First-principles data

trigonal ordered Ga₀.₅Al₀.₅P (P3m1, no. 156), at 2 GPa by DFT (PBE) → a-axis length 3.852 Å, unit-cell edge length c 6.340 Å, mass per unit volume 3.233 g/cm^3, mean nearest-neighbour distance 2.363 Å, smallest first-neighbour distance of aluminum 2.359 Å, largest Al–ligand distance in the first coordination shell 2.373 Å
rhombohedral ordered Mg₀.₅Zn₀.₅WO₃ (R3, no. 146) by PET-OMAD-S (machine-learned potential) → atomic volume 11 Å³ per atom
BaPbZr2O6 (P4/mmm), +1.6% uniaxial strain along [001] by DFT (PBEsol) → a-axis length 4.150 Å, unit-cell edge length c 8.456 Å, mass per unit volume 7.103 g/cm^3, mean nearest-neighbour distance 2.255 Å, smallest first-neighbour distance of zirconium 2.075 Å, largest Zr–ligand distance in the first coordination shell 2.136 Å
orthorhombic MgCdHF₃ (Cmcm, no. 63) by SevenNet-0 (machine-learned potential) → softest optical mode frequency at q = 0 (negative if unstable) 71.56 cm⁻¹
Ba2LaCu3O7 (Pmmm), -1.5% biaxial strain in the (001) plane by DFT (PBE) (remark: doubtful) → density of states N(E) averaged over approximately EF ± 0.4 eV 0.356 states/eV per atom
rhombohedral yttrium orthoaluminate (R3̄c, no. 167), +2.25% biaxial strain in the (0001) plane, other dimensions held by DFT (PBEsol) → energy relative to the unstrained structure 15.93 meV atom⁻¹, average in-plane normal stress (+ tensile, − compressive) 11.19 GPa
tetragonal MnFeCo₂ (P4/mmm, no. 123) by MACE-MPA-0 (machine-learned potential) → softest optical mode frequency at q = 0 (negative if unstable) 180.9 cm⁻¹
hexagonal tungsten phosphide (P6̄m2, no. 187), -3% biaxial strain in the (0001) plane by PET-OMat-S (machine-learned potential) → energy relative to the unstrained structure 32.14 meV atom⁻¹, average in-plane normal stress (+ tensile, − compressive) -11.72 GPa
VCuCl2F (C2/m), at 4.5 GPa by hybrid DFT (HSE06) → calculated E_gap 3.1 eV
NbWTe4 (P-6m2) by rev-vdW-DF2 (remark: doubtful) → unit-cell edge length c 14.00 Å
4H-Au (P63/mmc), -0.75% uniaxial strain along [0001] by TPSS → average Fermi velocity 13.12 10⁵ m/s
WZ gallium(III) arsenide, at 0.5 GPa by SevenNet-l3i5 (machine-learned potential) → softest optical mode frequency at q = 0 (negative if unstable) 62.74 cm⁻¹
monoclinic zirconium triselenide (P2₁/m, no. 11), +2% uniaxial strain along [010], other dimensions held by RPBE → calculated E_gap 0.6 eV; vs expt.: unstrained ZrSe3 (ZrSe3 type, P21/m): optical gap 1.25 eV
hexagonal rhenium diboride (P6₃/mmc, no. 194), -1% uniaxial strain along [1-100] by DFT (r2SCAN) → calculated E_gap 0.0 eV
hexagonal boron phosphide (P6̄m2, no. 187) by DFT (r2SCAN) (remark: doubtful: it includes the strain energy of another functional's geometry) → enthalpy of formation -0.1 eV/atom; vs expt.: BP (cubic, F-43m): formation enthalpy -27.6 kcal/mol (298 K)
rhombohedral cadmium tin nitride (R3m, no. 160) by DFT (PBE) (remark: doubtful: it includes the strain energy of another functional's geometry) → enthalpy of formation 0.4 eV/atom